DFT results

With DD-r2SCANH with spin-orbit coupling, we obtain for Zn₃TeS₂ (Cc, No. 9) a calculated band gap of 3.0 eV.
Calculations on CaMg₁₅Ge₁₆AsN₃₁ (P1, No. 1) with HSE06 yield a calculated band gap of 3.1 eV.
With r²SCAN, we obtain for Au₂Al₃Bi intermetallic (R3̄m, No. 166) a calculated band gap of 0.0 eV.
Calculations on Tl₆HgMoP₈O₁₆F₁₆ (C2/m, No. 12) with HSE06 yield a calculated band gap of 2.8 eV.
Calculations on Cs₃GeO₂F₃ (I4cm, No. 108) with HSE06 yield a calculated band gap of 5.5 eV.
With HSE06, we obtain for K₂Ni(CN)₄ (P2₁/c, No. 14) a calculated band gap of 5.0 eV.
Calculations on delafossite CuAlO2 (R-3m) with DD-r2SCANH with spin-orbit coupling yield a calculated band gap of 4.0 eV.
Calculations on ZnW6O12 (R-3) with HSE06 yield a calculated band gap of 2.1 eV.
Calculations on the barium nickel platinum oxide Ba₂NiPtO₆ (R3̄m, No. 166) with r2SCAN+U yield a calculated band gap of 0.0 eV.
With r²SCAN, we obtain for the cesium strontium hafnium nitride CsSrHf₆N₉ (C2, No. 5) a calculated band gap of 1.8 eV.
With r²SCAN, we obtain for Ba₄Al₆O₁₂(O₂) (I4̄2m, No. 121) a calculated band gap of 2.9 eV.
With r²SCAN, we obtain for the titanium tin oxide Ti₂SnO₆ (P4₂/mnm, No. 136) a calculated band gap of 2.1 eV.
Calculations on Pt₃Se₂S₄ (P3m1, No. 156) (start: r²SCAN) with GW (G₀W₀@r2SCAN) yield a calculated band gap of 0.8 eV.
With HSE06, we obtain for Ca2Gd3Bi3TeO13 (C2/m) a calculated band gap of 2.3 eV.
Calculations on the tin niobium oxide Sn₇Nb₁₂O₄₄ (P1̄, No. 2) with HSE06 yield a calculated band gap of 4.2 eV.
Calculations on Cu2O (C2/m) with r2SCAN+U+rVV10 yield a calculated band gap of 1.0 eV. In the lab, Cu2O (Pn-3m) shows a band gap of 2.2 eV (0 K).
Calculations on PbMg24Zn7O32 (Pm-3m) with an optimally tuned hybrid with spin-orbit coupling yield a calculated band gap of 4.5 eV.
Calculations on Ta2Pt3Se4S4 (Pbam) with HSE06 yield a calculated band gap of 1.2 eV.
With r2SCANh, we obtain for Ca16La7BeSb8O48 (P1) a calculated band gap of 1.4 eV.
With r2SCAN+rVV10, we obtain for the cadmium tantalum fluoride CdTa₂F₁₂ (P1̄, No. 2) a calculated band gap of 6.7 eV.
With HSE06, we obtain for the lithium gallium telluride LiGaTe₂ (P3m1, No. 156) a calculated band gap of 0.4 eV. In experiments on LiGaTe2 (chalcopyrite, I-42d), the band gap is 2.31 eV.
With r²SCAN, we obtain for the magnesium rhenium nitride MgRe₂N₄ (P3̄m1, No. 164) a calculated band gap of 0.0 eV.
Calculations on the lead lanthanum oxide PbLa₂O₄ (Fd3̄m, No. 227) with HSE06 yield a calculated band gap of 3.8 eV.
Calculations on PdPtTi₄Sn₁₄O₄₀ (P1̄, No. 2) with r2SCANh yield a calculated band gap of 2.0 eV.